Simulation summary

[DFT (PBEsol)] tetragonal BaPb3Se3S (I4/mmm) (remark: doubtful: the cell and its end members may not have kept one structure): mixing enthalpy with respect to P4/mmm BaPb3S4 and P4/mmm BaPb3Se4 = 12.96 meV per atom